{"compound": "amorphous SiO2 surface with an OH density of 4.1 nm⁻²", "system": "reaction Ru(tmm)(CO)3 → Ru(tmm)(CO)2* + CO (Ru(tmm)(CO)3 = tricarbonyl(trimethylenemethane)ruthenium) at a full inhibitor layer of HCOOH (bound by HCOOH + OH* → CHO2* + H2O; 4.1 per nm²), 1.45 nm² cell, gas at 10 Pa", "method": "transition-state theory on optB88-vdW//r2SCAN+rVV10", "remark": "not checked against measurements; an unconfirmed saddle; one patch of a glass that a learned potential made; the slab has a lower form; with estimated vibrations", "activation energy for reaction out of the adsorbed state from the Arrhenius equation at 250 °C [eV]": 1.63, "log k (base 10, k in s⁻¹) for the surface reaction from the adsorbed state at 250 °C": -3.8, "log kb (base 10, backward reaction, s⁻¹) at 250 °C": 12.1, "decadic logarithm of the reaction probability per incident molecule at 250 °C": -16.0}
{"compound": "NH2/NH-terminated amorphous Si3N4 (4.3 NH2/nm², 4.3 NH/nm²)", "system": "reaction [C5H7O2]* + Ti(NMe2)4 → NMe2* + [C5H7O2]Ti(NMe2)3 (Ti(NMe2)4 = tetrakis(dimethylamido)titanium) at a full inhibitor layer of acetylacetone (enol) (bound by Hacac + NH2* → C5H7O2* + NH3; 3.4 per nm²), 1.16 nm² cell, gas at 10 Pa", "method": "transition-state theory on r2SCAN+rVV10", "remark": "not checked against measurements; from a constrained structure, not a true saddle; its edge-sharing tetrahedra may be unusually reactive; one patch of a glass that a learned potential made; the slab has a lower form; with estimated vibrations", "activation energy for reaction out of the adsorbed state from the Arrhenius equation at 250 °C [eV]": 5.29, "log10 of the attempt frequency for reaction from the adsorbed state in s⁻¹ at 250 °C": 10.9, "log k (base 10, k in s⁻¹) for the surface reaction from the adsorbed state at 250 °C": -40.1, "decadic logarithm of the reaction probability per incident molecule at 250 °C": -53.0}